Calculated properties

[the Boltzmann equation for a metal (on r²SCAN's electron-phonon coupling, with PBEsol's spin-orbit correction)] Hf6C in P-3m1, spin-orbit: if heavy: phonon-limited electrical resistivity at 300 K (r2SCAN, including any spin-orbit correction) = 40.06 μΩ·cm, intrinsic (phonon-limited) resistivity along the easy transport direction at 300 K = 29.33 μΩ·cm, maximum-to-minimum directional resistivity ratio = 5.08, r2SCAN electron mean free path at 300 K, including any spin-orbit correction = 4.8 nm, Drude momentum relaxation time of electrons at 300 K in r2SCAN, with any spin-orbit coupling correction included = 11.3 fs, 300 K resistivity of 8-nm-wide square nanowires from r2SCAN, corrected for spin-orbit interaction where applicable = 40.6 μΩ·cm